We ran r2SCAN, without spin-orbit coupling, over all directions on ZrW2O8 [C2/c] and found that its CBM effective mass is 2.18 m0. When zinc-blende CdS [F-43m] is calculated with r2SCAN+rVV10, without spin-orbit coupling, over all directions, the CBM effective mass is 0.16 m0. Experiment gives CdS (P63mc) an electron mass of 0.2 m_e (300 K). When monoclinic TiK2HF7 [P2_1/m] is calculated with r2SCAN+U+rVV10, without spin-orbit coupling, over all directions (remark: or more), the CBM effective mass is 50.00 m0. When rhombohedral yttrium carbodiimide [R-3c] is calculated with r2SCAN, over all directions, the CBM effective mass is 1.67 m0. When orthorhombic vanadium pentoxide [Pnma] is calculated with r2SCAN+rVV10, without spin-orbit coupling, over all directions, the CBM effective mass is 3.63 m0. When Mg4Nb2O9 [P-3c1] is calculated with r²SCAN, the CBM effective mass is 1.69 m0. We ran r2SCAN+rVV10, without spin-orbit coupling, over all directions on orthorhombic Lu2SrS4 [Pnma] and found that its CBM effective mass is 0.47 m0. When cubic Zn3CdS4 [P-43m] is calculated with r²SCAN, the CBM effective mass is 0.19 m0. We ran r²SCAN on pyrite-type magnesium ditelluride [Pa-3] and found that its CBM effective mass is 0.64 m0. We ran r2SCAN+rVV10, without spin-orbit coupling, over all directions on trigonal ZrMgI6 [P-31c] and found that its CBM effective mass is 2.27 m0. We ran r2SCAN, without spin-orbit coupling, over all directions on chalcopyrite magnesium silicon arsenide [I-42d] and found that its CBM effective mass is 0.36 m0. We ran r²SCAN on GaAlP2 [P-4m2] and found that its CBM effective mass is 0.53 m0. When triclinic In3SbSe6 [P-1] is calculated with HSE06 with spin-orbit coupling where it matters, over all directions, the CBM effective mass is 0.55 m0. When trigonal hafnium molybdate [P-3m1] is calculated with r2SCAN+rVV10, without spin-orbit coupling, over all directions, the CBM effective mass is 1.07 m0. When trigonal Mo2TeSe3 [P3m1] is calculated with HSE06 with spin-orbit coupling where it matters, the CBM effective mass is 0.61 m0. When Ba2In2O5 [Ima2] is calculated with r2SCAN, without spin-orbit coupling, over all directions, the CBM effective mass is 0.29 m0. When Zn5In2Te8 [I-4m2] is calculated with HSE06 with spin-orbit coupling where it matters, over all directions, the CBM effective mass is 0.17 m0. We ran r²SCAN on orthorhombic indium diiodide [Pnna] and found that its CBM effective mass is 0.65 m0. We ran HSE06 with spin-orbit coupling where it matters, over all directions on BaCu2SnS4 [P3121] and found that its CBM effective mass is 0.23 m0. When orthorhombic CdAg2GeSe4 [Pna2_1] (carriers: electrons) is calculated with HSE06 with spin-orbit coupling where it matters, over all directions, the CBM effective mass is 0.12 m0. When BaBi2Ta2O9 [I4/mmm] is calculated with r2SCAN, without spin-orbit coupling, over all directions, the CBM effective mass is 0.57 m0. When trigonal SrAs2O6 [P-31m] is calculated with r2SCAN, without spin-orbit coupling, over all directions, the CBM effective mass is 0.48 m0. We ran HSE06 with spin-orbit coupling where it matters, over all directions on chalcopyrite InAuS2 and found that its CBM effective mass is 0.07 m0. When orpiment (arsenic trisulfide) [P2_1/c] is calculated with r2SCAN+rVV10, over all directions, the CBM effective mass is 1.52 m0.